{"compound": "Bi2Sb2SeTe5", "system": "neutral Te-on-Bi antisite defect (next to 1 Se and 5 Te) in a sheet, 20-atom host supercell", "method": "DFT-PBEsol", "remark": "doubtful", "net spin moment of the cell [μB]": 0.101, "largest spin moment on one atom [μB]": 0.024}
{"compound": "ordered Ge0.75Si0.25", "space_group": "P63mc", "system": "neutral Ge vacancy defect (next to 1 Ge and 3 Si), 32-atom host supercell", "method": "SCAN", "remark": "doubtful", "net spin moment of the cell [μB]": 0.111, "largest spin moment on one atom [μB]": 0.017}
{"compound": "MnFe3F8", "space_group": "Cmmm", "system": "neutral Fe vacancy defect (site 1 of 2), 24-atom host supercell", "method": "DFT-PBEsol", "remark": "not the ground state", "net spin moment of the cell [μB]": 32, "largest spin moment on one atom [μB]": 4.471}
{"compound": "ordered Ga0.25Al0.75N", "space_group": "P3m1", "system": "neutral Al vacancy defect (site 3 of 3), 32-atom host supercell", "method": "DFT (r2SCAN)", "remark": "doubtful: the moment doesn't fit the electron count, so bands are partly filled on this k-mesh", "net spin moment of the cell [μB]": 1.986, "largest spin moment on one atom [μB]": 0.470}